DFT results

| formula | symmetry | functional | energy of formation [eV per atom] |
|---|---|---|---|
| In2BiSb | I-42d, #122 | r2SCAN+rVV10 | -0.12 |
| zircon gadolinium vanadate | - | r2SCAN meta-GGA | -3.25 |